A Zn atom (bonded to 4 O; 3.74 Å from the defect) at an O vacancy holding one H (charge -1; as H on metal; the missing O was bonded to 1 Ga and 2 Zn; nearest metals Zn at 1.9 Å, Ga at 2.0 Å, Zn at 2.1 Å, Ga at 2.6 Å and Zn at 2.9 Å) in amorphous form of InGaZnO<sub>4</sub> was studied in r2SCAN (remark: not checked against measurements; a learned potential made the glass; metals trap two of the electrons, and in HSE06 such forms are almost never as stable as charge +1; includes a lasting rearrangement of the glass; without the cell's charged background, about 0.2 eV higher per unit of positive charge; with the core hole its sign may differ), where its initial-state Zn 1s binding-energy shift (relative to its element's mean in the defect-free film) equals 0.20 eV and its initial-state Zn 1s binding-energy shift (relative to the same atom without the defect) equals 0.19 eV.